First-principles data

We ran PBEsol on HSE06 geometries on a pair made of a La atom occupying a Zr lattice site and a W atom occupying a Hf lattice site in ordered Hf<sub>0.5</sub>Zr<sub>0.5</sub>O<sub>2</sub> (space group Pc) (polar orthorhombic phase, Hf and Zr in alternate (001) planes, charge -2, spin 3/2, about C1 symmetry, nucleus: Zr with 7 O at 2.05 to 2.25 Å, 3.38 Å from the atom with the most spin) and found that its net spin on the atom (in its Voronoi cell) is 0.017 electrons.
When a pair made of a B atom occupying an Al lattice site and a S atom occupying a N lattice site in wurtzite aluminium nitride (charge 0, spin 1/2, about Cs symmetry, nucleus: Al with 4 N at 1.87 to 1.93 Å, 3.09 Å from the atom with the most spin, mean of 2 alike) is calculated with r²SCAN on HSE06 geometries (remark: this charge is never the stable one), the net spin on the atom (in its Voronoi cell) is 0.014 electrons.
We ran HSE on an Os atom occupying a Si lattice site in β-trisilicon tetranitride (charge -1, spin 1/2, about Cs symmetry, nucleus: Si with 4 N at 1.66 to 1.75 Å, 3.09 Å from the atom with the most spin, mean of 2 alike) and found that its net spin on the atom (in its Voronoi cell) is 0.016 electrons, its net s spin on the atom (in its PAW sphere) is 0.004 electrons, its net p spin on the atom (in its PAW sphere) is 0.004 electrons and its net d spin on the atom (in its PAW sphere) is 0.005 electrons.
We ran r²SCAN on HSE06 geometries on a pair made of a Hf atom occupying an Y lattice site and a H interstitial defect in C-type yttrium(III) oxide (charge +1, spin 1/2, on the Y site with 6 O at a mean 2.28 Å, about C1 symmetry, nucleus: Hf with 6 O at 2.11 to 2.12 Å, part of the defect, 4.42 Å from the atom with the most spin) (remark: this charge is never the stable one) and found that its net spin on the atom (in its Voronoi cell) is 0.001 electrons.
We ran HSE on a pair made of a Ca atom occupying a Hf lattice site and a vacant O site in m-hafnium dioxide (charge -1, spin 1/2, on the O site with 3 Hf at a mean 2.08 Å, about C1 symmetry, nucleus: Hf with 6 O at 2.03 to 2.22 Å, with the most spin) and found that its net spin on the atom (in its Voronoi cell) is 0.322 electrons, its net s spin on the atom (in its PAW sphere) is 0.006 electrons, its net p spin on the atom (in its PAW sphere) is 0.009 electrons and its net d spin on the atom (in its PAW sphere) is 0.133 electrons.
When a pair made of a Hf atom occupying a La lattice site and a vacant O site in hexagonal lanthanum(III) oxide (space group P-3m1) (charge -3, spin 1, on the O site with 4 La at a mean 2.39 Å, about Cs symmetry, nucleus: O with 1 Hf at 2.04 Å and 3 La at 2.43 to 2.61 Å, 2.61 Å from the atom with the most spin) is calculated with r²SCAN on HSE06 geometries (remark: the ground state is unsure), the net spin on the atom (in its Voronoi cell) is 0.091 electrons.
When a pair made of a P atom occupying a Si lattice site and a vanadium atom occupying a Si lattice site in 4H-carborundum (4H polytype, charge +1, spin 1/2, on the quasi-cubic site of Si and the quasi-cubic site of Si, about C1 symmetry, nucleus: Si with 4 C at 1.87 to 1.89 Å, 3.1 Å from the atom with the most spin) is calculated with HSE, the net spin on the atom (in its Voronoi cell) is 0.009 electrons, the net s spin on the atom (in its PAW sphere) is 0.003 electrons and the net p spin on the atom (in its PAW sphere) is 0.005 electrons.
When Hg on Ge's site in diamond-cubic Ge (space group Fd-3m) (at the measured lattice, charge 0, spin 1, about C3v symmetry, nucleus: Ge with 4 Ge at 2.42 to 2.45 Å, 4.1 Å from the atom with the most spin, mean of 3 alike) is calculated with HSE (remark: the ground state is unsure; probably depends on the cell's size; sensitive to the k-mesh), the net spin on the atom (in its Voronoi cell) is 0.009 electrons, the net s spin on the atom (in its PAW sphere) is -0.001 electrons, the net p spin on the atom (in its PAW sphere) is 0.003 electrons and the net d spin on the atom (in its PAW sphere) is 0.002 electrons.